DFT results

## cubic KNbO$_3$, under uniaxial strain of +2.4% in the [111] direction
DFT (LDA) results
energy relative to the unstrained cell: 5.567 meV/atom
uniaxial stress, positive in tension: 5.886 GPa

## monoclinic Ga$_3$AlP$_2$As$_2$ in Pm, monoclinic, -1.6% (001) biaxial strain
PET-OMAD-S+D3(BJ) (machine-learned potential) results
energy relative to the unstrained cell: 5.278 meV/atom
mean in-plane stress, positive in tension: -2.583 GPa

## SiGe2N4 in P21/m, +3% biaxial strain in the (010) plane, other dimensions held
DFT (PBEsol) results
energy relative to the unstrained cell: 30.50 meV/atom
mean in-plane stress, positive in tension: 13.35 GPa

## HfZr3C4 in P4/mmm, -0.5% biaxial strain in the (001) plane
PET-MAD-S 1.6 (machine-learned potential) results
energy relative to the unstrained cell: 1.058 meV/atom
mean in-plane stress, positive in tension: -2.621 GPa

## orthorhombic MnCo$_7$ in Cmm2, orthorhombic, under uniaxial strain of +2% in the [100] direction
MEAM (force field) results
energy relative to the unstrained cell: 2.870 meV/atom
uniaxial stress, positive in tension: 4.059 GPa

## WMo3N4 in P-3m1, -0.75% uniaxial strain along [0001]
PET-MAD-S 1.6 (machine-learned potential) results
energy relative to the unstrained cell: 0.854 meV/atom
uniaxial stress, positive in tension: -3.641 GPa

## In3GaTe3Se in Immm, +1.6% uniaxial strain along [100]
DFT (PBEsol) results
remark: doubtful
energy relative to the unstrained cell: 2.005 meV/atom

## rhombohedral ScInO$_3$ in R32, rhombohedral, -3% (0001) biaxial strain
MACE-MPA-0 (machine-learned potential) results
energy relative to the unstrained cell: 22.14 meV/atom
mean in-plane stress, positive in tension: -9.462 GPa

## α-Si3N4 in P31c, -3% uniaxial strain along [1-100]
SevenNet-0 (machine-learned potential) results
energy relative to the unstrained cell: 9.627 meV/atom
uniaxial stress, positive in tension: -9.423 GPa

## SnPbO2 in Cmc21, +4.5% biaxial strain in the (001) plane, other dimensions held
vdW-DF-C09 results
energy relative to the unstrained cell: 27.16 meV/atom
mean in-plane stress, positive in tension: 4.888 GPa

## orthorhombic HfVSi$_4$ in Amm2, orthorhombic, shear strain of +6.75% between the [100] and [010] directions
PET-OMat-S (machine-learned potential) results
energy relative to the unstrained cell: 22.49 meV/atom
shear stress: 7.209 GPa

## monoclinic MgSiO$_3$ in C2/m, monoclinic, +2% (001) biaxial strain
DFT (PBEsol) results
energy relative to the unstrained cell: 5.202 meV/atom
mean in-plane stress, positive in tension: 4.487 GPa